Computed values

| Crystal | System | Functional | Remark | Calculated widest band gap in the vicinity of the Fermi level [eV] | measured |
|---|---|---|---|---|---|
| CaO | Ge$_{\mathrm{O}}$ defect, 6.25% Ge-doped | PBEsol | doubtful | 1.354 | undoped CaO (Fm-3m): band gap 7.0 eV |